Calculated properties

According to r2SCAN meta-GGA, the copper thallium antimonide Cu2TlSb2 (No. 139) has a magnetic moment per atom of 0.00 Bohr magnetons per atom.
At the r2SCAN meta-GGA level, Sr2TaO6B (No. 11) shows a magnetic moment per atom of 0.00 Bohr magnetons per atom.
According to r2SCAN meta-GGA, the titanium iridium silicide TiIr2Si2 (No. 164) has a magnetic moment per atom of 0.00 Bohr magnetons per atom.
According to r2SCAN meta-GGA, the tantalum iron boride TaFeB4 (No. 65) has a magnetic moment per atom of 0.13 Bohr magnetons per atom.